Computed values

[r²SCAN+U] monoclinic FeCrO4F (C2/c): electrons per atom (filled shells, Fe 3d) = 5.5, band centre from the valence band top (filled shells, Fe 3d) = -5.65 eV, electrons per atom (filled shells, Cr 3d) = 3.9, band centre from the valence band top (filled shells, Cr 3d) = -3.71 eV, electrons per atom (filled shells, O 2p) = 4.7, band centre from the valence band top (filled shells, O 2p) = -2.29 eV
[r2SCAN] tetragonal Cs2(UO2)2(SO4)3 (P-42_1m): electrons per atom (filled shells, Cs 5p) = 6.0, band centre from the valence band top (filled shells, Cs 5p) = -5.74 eV, electrons per atom (filled shells, U 6d) = 1.7, band centre from the valence band top (filled shells, U 6d) = -3.78 eV, electrons per atom (filled shells, U 5f) = 2.6, band centre from the valence band top (filled shells, U 5f) = -1.76 eV
[r2SCAN] Co2Ni9Ga (P4/mmm): electrons per atom (filled shells, Ga 4p) = 2.6, band centre from the Fermi level (filled shells, Ga 4p) = -4.49 eV
[r²SCAN+U] tetragonal SrNi2V2O8 (I4_1cd): electrons per atom (filled shells, Ni 3d) = 8.2, band centre from the valence band top (filled shells, Ni 3d) = -2.32 eV, electrons per atom (filled shells, V 3d) = 2.9, band centre from the valence band top (filled shells, V 3d) = -3.34 eV, electrons per atom (filled shells, O 2p) = 4.9, band centre from the valence band top (filled shells, O 2p) = -2.54 eV
[r2SCAN] cubic Ba2BiRhO6 (Fm-3m): electrons per atom (filled shells, Rh 4d) = 6.8, band centre from the Fermi level (filled shells, Rh 4d) = -4.02 eV, electrons per atom (filled shells, O 2p) = 5.1, band centre from the Fermi level (filled shells, O 2p) = -2.95 eV
[r2SCAN] rhombohedral LiGa(CO3)2 (R-3): electrons per atom (filled shells, O 2p) = 4.8, band centre from the valence band top (filled shells, O 2p) = -3.17 eV
[r2SCAN] Bi12AlO20 (I23): electrons per atom (filled shells, O 2p) = 5.0, band centre from the Fermi level (filled shells, O 2p) = -2.27 eV
[r2SCAN] Cd3PtO2(BO3)2 (C2/m): electrons per atom (filled shells, O 2p) = 5.1, band centre from the valence band top (filled shells, O 2p) = -3.32 eV
[r²SCAN+rVV10] triclinic Cs2GeO2 (P-1): electrons per atom (filled shells, O 2p) = 5.1, band centre from the valence band top (filled shells, O 2p) = -3.10 eV
[r2SCAN] tetragonal RbCu4Se3 (P4/mmm): electrons per atom (filled shells, Rb 4p) = 6.0, band centre from the Fermi level (filled shells, Rb 4p) = -11.66 eV, electrons per atom (filled shells, Cu 3d) = 9.8, band centre from the Fermi level (filled shells, Cu 3d) = -2.26 eV, electrons per atom (filled shells, Se 4p) = 5.0, band centre from the Fermi level (filled shells, Se 4p) = -3.70 eV
[r2SCAN] hexagonal La3Ir2PtZn3 (P-62m): electrons per atom (filled shells, La 5d) = 2.4, band centre from the Fermi level (filled shells, La 5d) = -2.74 eV, electrons per atom (filled shells, La 4f) = 0.2, band centre from the Fermi level (filled shells, La 4f) = -2.01 eV, electrons per atom (filled shells, Ir 5d) = 8.2, band centre from the Fermi level (filled shells, Ir 5d) = -2.39 eV
[r2SCAN] triclinic Lu3CuO6 (P-1): electrons per atom (filled shells, O 2p) = 4.9, band centre from the valence band top (filled shells, O 2p) = -2.59 eV